{"formula": "α-quartz SiO2(0001) with a geminal silanol density of 9.7 × 10^14 OH/cm²", "case": "etch step (*O)2Si(OH)2 + HF(g) + HF(g) → (*O)SiF(OH)2 + *OH + HF(g) (HF breaking the Si-O back bond, with a second HF as the proton's relay), 1.44 nm² cell", "xc": "r2SCAN+rVV10", "remark": "not checked against measurements", "initial-state coadsorption energy E_coads for both molecules (negative values indicate binding) [eV]": -1.17, "energy of reaction between the separated reactants and the separated products [eV]": 0.35, "most favorable ΔE_r among the sites examined, with reactants and products both at infinite separation [eV]": -0.29, "energy change from the separated reactants to the products as adsorbed, desorption not included [eV]": -0.17}
{"formula": "Si(100)-(2×1), with one H on each dimer atom", "case": "etch step (*Si)SiF3 + HF(g) + H2O(g) → *SiH + H2O(g) + SiF4(g) (HF breaking the last Si-Si back bond, with H2O as the proton's relay; once the site has reacted with 2 HF), 1.18 nm² cell", "xc": "rev-vdW-DF2//r2SCAN+rVV10", "remark": "not checked against measurements", "initial-state coadsorption energy E_coads for both molecules (negative values indicate binding) [eV]": -0.75, "energy of reaction between the separated reactants and the separated products [eV]": -1.37, "energy change from the separated reactants to the products as adsorbed, desorption not included [eV]": -1.80, "E_des of both gaseous products [eV]": 0.43}
{"formula": "β-Si3N4(0001) with a NH2 coverage of 6.0 nm⁻² and a NH coverage of 6.0 nm⁻²", "case": "etch step (*N)SiF3 + H2O(g) + H2O(g) → *NH + H2O(g) + SiF3(OH)(g) (H2O breaking the last Si-N back bond, with a second H2O as the proton's relay; once the site has reacted with 2 HF; the site also has a dative bond), 1.50 nm² cell", "xc": "ωB97M-V//r2SCAN+rVV10", "remark": "not checked against measurements; the reference surface relaxed to a lower form", "initial-state coadsorption energy E_coads for both molecules (negative values indicate binding) [eV]": -1.08}
{"formula": "(111) surface of germanium with every outermost atom terminated by a single hydrogen atom", "case": "etch step (*Ge)3GeH + H2O(g) + H2O(g) → (*Ge)3Ge(OH) + H2(g) + H2O(g) (H2O replacing H, with a second H2O as the proton's relay), 1.25 nm² cell", "xc": "HSE06-D3(BJ)//r2SCAN+rVV10", "remark": "not checked against measurements", "E(slab with both reactants co-adsorbed) − E(slab) − ΣE(isolated molecules) [eV]": -0.48, "net energy change from isolated reactants to isolated products [eV]": 0.11, "energy of reaction from infinitely separated reactants to surface-bound products prior to desorption [eV]": -0.30, "energy required to desorb both gaseous products [eV]": 0.41}
{"formula": "hydroxylated (-111) facet of monoclinic HfO2 carrying 2.3 terminal OH per nm², 2.3 bridging OH per nm² and 2.3 H2O per nm²", "case": "etch step *Hf + *OH + HF(g) + NH3(g) → *Hf-F + H2O(g) + NH3(g) (HF turning OH into H2O, with NH3 as the proton's relay), 1.31 nm² cell", "xc": "HSE06-D3(BJ)//r2SCAN+rVV10", "remark": "not checked against measurements", "initial-state coadsorption energy E_coads for both molecules (negative values indicate binding) [eV]": -2.08, "energy of reaction between the separated reactants and the separated products [eV]": -0.24, "most favorable ΔE_r among the sites examined, with reactants and products both at infinite separation [eV]": -0.45}